DFT results

Q: What does transition-state theory on r2SCAN+rVV10 (no better than guessing on published processes) give for the initial uptake of HfCl4 with no inhibitor on bare Cu(111) versus bare amorphous Al2O3 (precursor at 10 Pa) (remark: this method missed its lab check on sticking probabilities; first steps on ideal surfaces, not a film's selectivity; one patch of a glass that a learned potential made; the limits are for a further step that takes 1 s or no time; this approach missed its lab check on selectivity; uptake on bare Al2O3 may be too high)?
A: The lower limit of log10 of the uptake rate on Cu(111) over that on bare Al2O3 (150 °C) is -3.0, the lower limit of log10 of the uptake rate on Cu(111) over that on bare Al2O3 (250 °C) is -5.5, the lower limit of log10 of the uptake rate on Cu(111) over that on bare Al2O3 (350 °C) is -7.2, the upper limit of log10 of the uptake rate on Cu(111) over that on bare Al2O3 (150 °C) is 0.0, the upper limit of log10 of the uptake rate on Cu(111) over that on bare Al2O3 (250 °C) is 0.0 and the upper limit of log10 of the uptake rate on Cu(111) over that on bare Al2O3 (350 °C) is 0.0.